Simulation summary

Formula & Symmetry & Theory & E_f [eV atom⁻¹] \\
\hline
La2TlH2 & #139 & DFT-r2SCAN & -0.69 \\